{"compound": "an O vacancy in amorphous InGaZnO4 of low density (5.53 g/cm³)", "system": "168-atom sample no. 5", "method": "HISS", "remark": "a learned potential made the glass; not checked against measurements; corrected for the glass's own relaxation", "long-range diffusion barrier relative to the most stable site, q = +2 [eV]": 1.86}